First-principles data

| compound | system | method | displacement of the Sr atom from the lattice site (charge +1) [Å] |
|---|---|---|---|
| C-type yttrium sesquioxide | Sr_Y, site 8a, first coordination shell 6 × O, average site–O distance 2.28 Å | DFT-HSE06 | 0.05 |